LiAlVN3 (Cc) / r2SCAN / density 3.19 g/cm³ / energy above competing phases 45 meV/atom / cohesive energy 5.21 eV/atom
α2-Ti3Ga / PBE / density 5.41 g/cm³ / energy above competing phases -19 meV/atom / cohesive energy 4.94 eV/atom / states at Fermi level 0.70 per eV per atom
cubic MnCoAs (F-43m) / r2SCAN / density 7.38 g/cm³ / energy above competing phases 83 meV/atom / cohesive energy 3.86 eV/atom / states at Fermi level 0.58 per eV per atom
monoclinic CaLu2HfO6 (Pc), treated as non-magnetic / r2SCAN / density 8.56 g/cm³ / cohesive energy 7.13 eV/atom
monoclinic Li3BO3 (Cc) / r2SCAN / density 2.13 g/cm³ / energy above competing phases 42 meV/atom / cohesive energy 5.16 eV/atom
rhombohedral Sr2GaAsO6 (R-3) / r2SCAN / density 6.19 g/cm³ / energy above competing phases 130 meV/atom / cohesive energy 5.00 eV/atom
rhombohedral La2Si2Sb (R-3m) / r2SCAN / density 5.66 g/cm³ / cohesive energy 4.91 eV/atom / states at Fermi level 0.42 per eV per atom
monoclinic CuSe2Br (P21/c) / r2SCAN+rVV10 / density 5.00 g/cm³ / energy above competing phases -23 meV/atom / cohesive energy 2.99 eV/atom
elpasolite Rb2NaCrF6 / r2SCAN+U / density 4.04 g/cm³ / energy above competing phases -59 meV/atom
monoclinic LaGdCoAlO6 (Pm) / r2SCAN+U / density 7.39 g/cm³ / energy above competing phases 19 meV/atom
orthorhombic LuCrB4 (Cmmm), treated as non-magnetic / PBE / density 7.98 g/cm³ / cohesive energy 6.23 eV/atom / states at Fermi level 0.09 per eV per atom
tetragonal BaCdSb2 (I4/mmm) / r2SCAN / density 6.31 g/cm³ / energy above competing phases 17 meV/atom / cohesive energy 2.81 eV/atom / states at Fermi level 0.16 per eV per atom [observed: density 6.56 g/cm³ (SrZnBi2 type, single crystal, X-ray density, X-ray diffraction)]
monoclinic La2MgNiO6 (C2/m) / r2SCAN+U / density 6.65 g/cm³ / energy above competing phases -9 meV/atom
tetragonal Cs2PdCl2F4 (I4/mmm) / r2SCAN / density 4.22 g/cm³ / cohesive energy 3.32 eV/atom
honeycomb-ordered Na3Ni2SbO6 / r2SCAN / density 5.19 g/cm³ / energy above competing phases -45 meV/atom / cohesive energy 4.33 eV/atom
monoclinic Mg2BeN2 (P21/c) / r2SCAN / density 2.70 g/cm³ / cohesive energy 4.33 eV/atom